First-principles data

[LAK on r²SCAN geometries] Ga2O3 (amorphous), Ga atom (bonded to 5 O; 2.24 Å from the defect) at an O vacancy (charge +2; the missing O was bonded to 3 Ga; nearest metals Ga at 1.6 Å, Ga at 2.1 Å, Ga at 2.2 Å, Ga at 3.1 Å and Ga at 3.3 Å) (remark: such values missed their lab check; a learned potential made the glass; includes a lasting rearrangement of the glass): quadrupole interaction constant C_Q of the ⁷¹Ga nucleus = 13.9 MHz
[LAK on r²SCAN geometries] amorphous InGaZnO_x (In/Ga/Zn molar ratio 1/1/2), Ga atom (bonded to 4 O at 1.83 to 1.91 Å) (the higher in coupling of 2 such), defect-free, quenched sample 8 (remark: such values missed their lab check; a learned potential made the glass): quadrupole interaction constant C_Q of the ⁷¹Ga nucleus = -7.7 MHz
[HSE06 on r²SCAN geometries] amorphous In-Ga-Zn oxide (In:Ga:Zn = 1:4:1), Ga atom (bonded to 4 O; 3.04 Å from the defect) at interstitial H (charge +1; as a hydroxyl; nearest metals Ga at 2.4 Å, In at 2.7 Å, Ga at 3.0 Å, Zn at 3.1 Å and Ga at 3.4 Å) (remark: such values missed their lab check; a learned potential made the glass): quadrupole interaction constant C_Q of the ⁷¹Ga nucleus = -17.2 MHz
[r²SCAN with semicore states] amorphous In-Ga-O with In:Ga = 1:1, Ga atom (bonded to 5 O at 1.82 to 2.09 Å), defect-free, quenched sample 8 (remark: such values missed their lab check; a learned potential made the glass): quadrupole interaction constant C_Q of the ⁷¹Ga nucleus = -15.1 MHz
[LAK on r²SCAN geometries] amorphous In-Ga-O with In:Ga = 1:5, Ga atom (bonded to 5 O at 1.90 to 2.14 Å), defect-free, quenched sample 4 (remark: such values missed their lab check; a learned potential made the glass): quadrupole interaction constant C_Q of the ⁷¹Ga nucleus = 27.2 MHz
[HSE06 on r²SCAN geometries] amorphous Ga-Zn-O with Ga:Zn = 5:1, Ga atom (neighbours O at 1.85, 1.86 and 1.88 Å; H at 1.55 Å; nearest metal Zn at 2.98 Å; 1.55 Å from the defect) at interstitial H (charge -1; as H on metal; nearest metals Ga at 1.5 Å, Zn at 2.0 Å, Ga at 3.0 Å, Ga at 3.3 Å and Ga at 3.3 Å) (remark: such values missed their lab check; a learned potential made the glass; usually not the lowest form at this charge; includes a lasting rearrangement of the glass): quadrupole interaction constant C_Q of the ⁷¹Ga nucleus = -24.9 MHz, EFG asymmetry parameter η = 0.26
[LAK on r²SCAN geometries] amorphous In-Ga-Zn oxide (In:Ga:Zn = 2:3:1), Ga atom (bonded to 5 O; 2.88 Å from the defect) at an O vacancy holding two H (charge +2; as one H on metal and a hydroxyl; the missing O was bonded to 1 In and 2 Ga; nearest metals Ga at 1.8 Å, In at 2.2 Å, Ga at 2.5 Å, Ga at 3.4 Å and Ga at 3.8 Å) (remark: such values missed their lab check; a learned potential made the glass): quadrupole interaction constant C_Q of the ⁷¹Ga nucleus = 8.7 MHz
[LAK on r²SCAN geometries] amorphous Ga-Zn-O with Ga:Zn = 1:1, Ga atom (bonded to 4 O; 3.51 Å from the defect) at an O vacancy holding two H (charge +2; as one H on metal and a hydroxyl; the missing O was bonded to 2 Ga and 1 Zn; nearest metals Ga at 1.9 Å, Ga at 1.9 Å, Ga at 3.5 Å, Zn at 3.8 Å and Ga at 3.8 Å) (remark: such values missed their lab check; a learned potential made the glass; includes a lasting rearrangement of the glass): quadrupole interaction constant C_Q of the ⁷¹Ga nucleus = -17.7 MHz